Rb2Zn(SO4)2·6H2O (P21/c) by DFT (r2SCAN) => Bader partial charge averaged over Rb sites 0.91 e, Bader partial charge averaged over Zn sites 1.45 e, Bader partial charge averaged over H sites 0.64 e, Bader partial charge averaged over S sites 4.06 e, Bader partial charge averaged over O sites -1.36 e